At the r2SCAN level, an O vacancy near the interface of SiO2 on Si0.75Ge0.25(001) strained to Si (0.9 Å into the Si0.75Ge0.25 from interface 1, total charge 0, reaction: Si-Si + HCl → Si-Cl + H-Si) (remark: one path at one site in one model; an end point may not be fully relaxed; not checked against measurements) shows an EIS relative to neutral site + HCl(g) of 0.53 eV and a final-state energy, EFS, with the bare neutral site and HCl in the gas phase as the energy zero of -0.62 eV.